SmH3 [No. 139], temperature: 600 by a constant relaxation time in r2SCAN with spin-orbit coupling -> S (undoped, T = 600 K) -130 μV K⁻¹
wurtzite LiF [No. 186] by HSE06, on the structure from r2SCAN, of the electrons alone -> index of refraction calculated with HSE06 1.339, birefringence Δn calculated with HSE06 0.004; vs observed: LiF (Fm-3m): refractive index = 1.4 (at 1060 nm, 298 K)